First-principles data

We ran r2SCAN meta-GGA on As4Ba3Mo2 (P-43m) and found that its ρ is 5.39 g/cm3 and its cohesive energy of the solid is 3.98 eV atom⁻¹.

We ran r2SCAN meta-GGA on CuMn3 (Pm-3m) and found that its ρ is 6.89 g/cm3, its decomposition energy (negative if stable) is 108 meV per atom, its cohesive energy of the solid is 3.38 eV atom⁻¹ and its D(EF) is 0.63 per eV per atom.

When MnO3Zn2 (Cm) is calculated with r2SCAN+U, the ρ is 5.25 g/cm3 and the decomposition energy (negative if stable) is 13 meV per atom.

Measurements on WCoB (Pnma) find a density of 13.69 g/cm³. We ran r2SCAN meta-GGA on WCoB (Pnma) and found that its ρ is 13.92 g/cm3, its decomposition energy (negative if stable) is -16 meV per atom, its cohesive energy of the solid is 6.67 eV atom⁻¹ and its D(EF) is 0.20 per eV per atom.

In experiments on In2S3 (I41/amd), the density is 4.63 g/cm³ and the cohesive energy is 3.45 eV per atom (heats of formation). We ran r2SCAN+rVV10 on In2S3 (Cc) and found that its ρ is 4.18 g/cm3 and its cohesive energy of the solid is 3.61 eV atom⁻¹.

We ran r2SCAN meta-GGA on Al7B16 (P6/mmm) (spin-restricted) and found that its ρ is 3.03 g/cm3, its cohesive energy of the solid is 5.46 eV atom⁻¹ and its D(EF) is 0.086 per eV per atom.

We ran r2SCAN+U on langbeinite-type Cs2Mo3Ni2O12 and found that its ρ is 4.58 g/cm3 and its decomposition energy (negative if stable) is -12 meV per atom.

We ran r2SCAN meta-GGA on Fe5Mn4 (I4/mmm) and found that its ρ is 7.17 g/cm3, its decomposition energy (negative if stable) is 28 meV per atom, its cohesive energy of the solid is 4.00 eV atom⁻¹ and its D(EF) is 0.81 per eV per atom.

When Pd2S (I-42d) is calculated with r2SCAN+rVV10, the ρ is 8.27 g/cm3, the decomposition energy (negative if stable) is 163 meV per atom, the cohesive energy of the solid is 4.17 eV atom⁻¹ and the D(EF) is 0.49 per eV per atom.

We ran r2SCAN meta-GGA on MnN5Zr3 (P4/m) and found that its ρ is 5.58 g/cm3, its decomposition energy (negative if stable) is 68 meV per atom and its cohesive energy of the solid is 6.38 eV atom⁻¹.

We ran r2SCAN+rVV10 on AlOPZn (P1) and found that its ρ is 3.67 g/cm3, its decomposition energy (negative if stable) is 139 meV per atom and its cohesive energy of the solid is 4.45 eV atom⁻¹.

When Cu4O4Sn (P2/c) is calculated with r2SCAN+rVV10, the ρ is 6.26 g/cm3, the decomposition energy (negative if stable) is 125 meV per atom and the cohesive energy of the solid is 4.37 eV atom⁻¹.

We ran DFT (PBEsol) on CoNi (P-6m2) and found that its ρ is 9.40 g/cm3, its decomposition energy (negative if stable) is 21 meV per atom and its D(EF) is 0.96 per eV per atom.

We ran r2SCAN meta-GGA on Nb4VN6 (P-6c2) and found that its ρ is 7.09 g/cm3, its decomposition energy (negative if stable) is 13 meV per atom, its cohesive energy of the solid is 6.64 eV atom⁻¹ and its D(EF) is 0.22 per eV per atom.

We ran r2SCAN+U on CuO4Y2 (Cmce) and found that its ρ is 5.77 g/cm3 and its decomposition energy (negative if stable) is 23 meV per atom.

When MnO3Sc (hexagonal, LuMnO3 type, P63cm) is measured, the density is 4.48 g/cm³ (X-ray). We ran r2SCAN meta-GGA on MnO3Sc (Cc) and found that its ρ is 4.52 g/cm3, its decomposition energy (negative if stable) is 76 meV per atom and its cohesive energy of the solid is 6.07 eV atom⁻¹.

Experiment gives CdSb (Pbca) a density of 6.92 g/cm³ (300 K). We ran r2SCAN+D4 on cadmium antimonide (R-3m) and found that its ρ is 5.92 g/cm3, its decomposition energy (negative if stable) is 92 meV per atom and its D(EF) is 0.20 per eV per atom.

When InNbS4 (P2/c) (spin-restricted) is calculated with r2SCAN+rVV10, the ρ is 4.24 g/cm3 and the cohesive energy of the solid is 4.45 eV atom⁻¹.

We ran r2SCAN+rVV10 on Cu2Hg2Se5Si (P21212) (spin-restricted) and found that its ρ is 6.78 g/cm3 and its cohesive energy of the solid is 3.12 eV atom⁻¹.

We ran r2SCAN+U on Fe2MoO6Sc (R3) and found that its ρ is 5.25 g/cm3 and its decomposition energy (negative if stable) is 47 meV per atom.

We ran r2SCAN+U+rVV10 on Bi3NiO6 (P1) and found that its ρ is 8.60 g/cm3 and its decomposition energy (negative if stable) is 41 meV per atom.

Measurements on O5SiSm2 (P21/c) find a density of 6.36 g/cm³. We ran r2SCANh on O5SiSm2 (P21/c) and found that its ρ is 6.43 g/cm3 and its decomposition energy (negative if stable) is -53 meV per atom.

We ran r2SCAN meta-GGA on Ba2CaY2C3 (P-1) and found that its ρ is 3.59 g/cm3, its decomposition energy (negative if stable) is 53 meV per atom, its cohesive energy of the solid is 4.90 eV atom⁻¹ and its D(EF) is 0.55 per eV per atom.

When Ag4As3Zr (Pm) is calculated with r2SCAN+rVV10, the ρ is 8.31 g/cm3, the decomposition energy (negative if stable) is 46 meV per atom, the cohesive energy of the solid is 3.81 eV atom⁻¹ and the D(EF) is 0.21 per eV per atom.